zincblende SiGe (space group F-43m), selenium-on-silicon substitution, atomically ordered alloy, global-minimum geometry for each charge state q / HSE06 (remark: not checked against measurements) / isotropic principal value of the elastic dipole (positive if it expands the crystal) (charge 0) 4.8 eV
3C-silicon carbide, zinc in an interstitial position, in the lowest-energy configuration along its migration path / r²SCAN (remark: not checked against measurements) / isotropic principal value of the elastic dipole (positive if it expands the crystal) (charge +2, Fermi level at the valence band top) 17.6 eV
CsCl-type nickel monoaluminide, copper-on-nickel substitution / r²SCAN (remark: not checked against measurements) / isotropic principal value of the elastic dipole (positive if it expands the crystal) 2.2 eV
Al (space group Fm-3m), Zr on Al's site / r²SCAN (remark: the same calculation in PBEsol missed its lab check) / isotropic principal value of the elastic dipole (positive if it expands the crystal) 5.3 eV
rocksalt magnesium oxide, manganese-on-magnesium substitution, most stable geometry for each charge state / r²SCAN (remark: the supercell may bias an open shell's anisotropy; not checked against measurements) / isotropic principal value of the elastic dipole (positive if it expands the crystal) (charge 0) 3.7 eV
diamond-cubic Ge (space group Fd-3m), W on Ge's site, in its lowest form at each charge / r²SCAN / isotropic principal value of the elastic dipole (positive if it expands the crystal) (charge 0) 2.2 eV
diamond cubic Si (space group Fd-3m), interstitial Cu, in its lowest form at each charge / HSE06 / isotropic principal value of the elastic dipole (positive if it expands the crystal) (charge 0) 3.0 eV
B2 ruthenium aluminide (space group Pm-3m), vanadium-on-ruthenium substitution / RPBE (remark: not checked against measurements) / isotropic principal value of the elastic dipole (positive if it expands the crystal) 2.8 eV
carbon (space group Fd-3m), substitutional manganese dopant, most stable geometry for each charge state / DD-r²SCAN / isotropic principal value of the elastic dipole (positive if it expands the crystal) (charge -1, Fermi level at the valence band top) 26.5 eV
zincblende aluminum arsenide (space group F-43m), aluminum-on-arsenic antisite defect, most stable geometry for each charge state / HSE06 (remark: not checked against measurements) / isotropic principal value of the elastic dipole (positive if it expands the crystal) (charge +1, Fermi level at the valence band top) 5.1 eV
CaF2-type nickel disilicide, silver-on-nickel substitution / r²SCAN (remark: not checked against measurements) / isotropic principal value of the elastic dipole (positive if it expands the crystal) 15.7 eV
cubic gallium arsenide, vacancy on the gallium sublattice, most stable geometry for each charge state / r²SCAN / isotropic principal value of the elastic dipole (positive if it expands the crystal) (charge -3, Fermi level at the valence band top) -6.0 eV
fluorite-type cobalt disilicide (space group Fm-3m), copper-on-cobalt substitution / r²SCAN (remark: not checked against measurements) / isotropic principal value of the elastic dipole (positive if it expands the crystal) 3.9 eV
body-centered cubic niobium, substitutional platinum dopant / RPBE (remark: the same calculation in PBEsol missed its lab check) / isotropic principal value of the elastic dipole (positive if it expands the crystal) -4.5 eV
Au (space group Fm-3m), Hf on Au's site / RPBE (remark: the same calculation in PBEsol missed its lab check) / isotropic principal value of the elastic dipole (positive if it expands the crystal) 1.8 eV
W (space group Im-3m), Mg on W's site / RPBE (remark: the same calculation in PBEsol missed its lab check) / isotropic principal value of the elastic dipole (positive if it expands the crystal) 1.1 eV